Computed values

With LDA, we obtain for AgInTe2 (space group R3m) an average DOS within approximately ±0.2 eV of the Fermi level of 0.513 states/eV per atom and an average band velocity magnitude at E_F of 5.916 10⁵ m/s. With PBE+D3(BJ), we obtain for K2ZnSiH8 (space group No. 156) a mean atomic volume of 17.2 Å³ per atom. With PBE, we obtain for the manganese cobalt germanide MnCo2Ge (space group No. 225) a lowest optical-branch frequency at the BZ center (negative for an imaginary mode) of 211.2 cm⁻¹. Calculations on Ga3AlSb3As (space group No. 38) ((001)-plane biaxial strain: -1.2%) with PBEsol yield a theoretical electronic band gap of 0.00 eV. Calculations on GaBN2 (space group R3m) with PET-OMAD-S (machine-learned potential) yield an E_form of -0.59 eV/atom. With LDA, we obtain for Ga3NPAs (space group No. 156) an E_form of -0.24 eV/atom. Calculations on the gallium vanadium sulfide GaVS4 (space group No. 63) ((001)-plane biaxial strain: -0.8%) with PBE yield a theoretical electronic band gap of 0.38 eV. Calculations on the zirconium cobalt hydride ZrCoH2 (space group No. 65) with PBEsol yield a mean atomic volume of 8.5 Å³ per atom. With LDA, we obtain for a two-dimensional structure of zinc oxide ZnO a VBM depth below vacuum of 4.93 eV. Calculations on the zirconium molybdenum carbide ZrMoC2 (space group No. 123) with LDA yield an average DOS within approximately ±0.2 eV of the Fermi level of 0.422 states/eV per atom and an average band velocity magnitude at E_F of 6.266 10⁵ m/s. Calculations on the strontium lead yttrium oxide SrPbY4O8 (space group No. 38) with HSE06 yield a theoretical electronic band gap of 4.21 eV. With PET-MAD-S 1.6 (machine-learned potential), we obtain for the cesium gold copper chloride CsAuCuCl3 (space group No. 40) (uniaxially strained by +1.6% along [100]) a strain energy of 0.605 meV per atom and a uniaxial tensile stress (negative in compression) of 0.410 GPa. With r2SCAN, we obtain for fluorite-type ZrH2 an average DOS within approximately ±0.2 eV of the Fermi level of 0.443 states/eV per atom and an average band velocity magnitude at E_F of 2.669 10⁵ m/s. Calculations on ordered Zr0.5Ti0.5O2 (space group No. 65) ((100)-plane biaxial strain: +0.8%) with PET-MAD-S 1.6 (machine-learned potential) yield a mean atomic volume of 11.8 Å³ per atom. With PBE, we obtain for CrTiCN (space group No. 47) ((001)-plane biaxial strain: +1.2%) a magnetic moment per atom of 0.00 μB per atom. With PBEsol, we obtain for intermetallic TaMo2 (space group No. 139) an E_form of -0.17 eV/atom.